DFT results

When an H atom (neighbours Ga at 1.61 Å (which has 4 O), Ga at 1.79 Å (4 O); nearest O at 2.26 and 2.41 Å) at interstitial H (charge -1; as H on metal; nearest metals Ga at 1.6 Å, Ga at 1.8 Å, Ga at 2.6 Å, Zn at 2.7 Å and Zn at 3.4 Å) in low-density amorphous structure of InGaZnO₄ at 5.24 grams per cubic centimetre is calculated with DFT (r2SCAN) (remark: such values missed their lab check, which had only other elements; a learned potential made the glass; usually not the lowest form at this charge), the ²H quadrupole coupling constant C_Q is 0.061 MHz and the EFG tensor asymmetry is 0.63.